formula, space group, case, theory, E_vac − EF [eV]
tetragonal calcium disilicide, -, "(0 0 1) surface plane, half a plane of Si termination above Si", DFT (r2SCAN), 5.39
Cu2SiSr, "R-3m, No. 166", "(10-11) surface plane, half a plane of Sr termination above Cu", DFT (r2SCAN), 2.76